Crystal  Symmetry  System  Functional  Result
Pd3S4Cl2  C2/m  -  rev-vdW-DF2  calculated least direct gap 0.80 eV
hexagonal Fe₆SiP₂  P6̄2m  -  PBE  density 6.89 g/cm³; energy above competing phases 62 meV/atom; cohesive energy 4.94 eV/atom; states at Fermi level 1.12 per eV per atom
rhombohedral CdBa₂O₂S  R3m  gap: HSE06, wavelength: 589, thickness: 500  r²SCAN  calculated Kane energy of the transition across the least direct gap 1.82 eV
monoclinic AuI₂Cl  P2₁/m  -  r²SCAN+rVV10  density 6.36 g/cm³; cohesive energy 2.15 eV/atom
tetragonal CrNaTe  P4/nmm  -  r²SCAN+rVV10  volume 24 Å³/atom
cubic rubidium hexafluorobismuthate  Fm3̄m  -  HSE06  formation energy -2.3 eV/atom
hexagonal Li₄HF₅  P6̄m2  -  PBE  volume 8 Å³/atom
hexagonal CuYbAs  P6̄2m  -  r²SCAN  density 9.44 g/cm³; cohesive energy 3.82 eV/atom; states at Fermi level 0.086 per eV per atom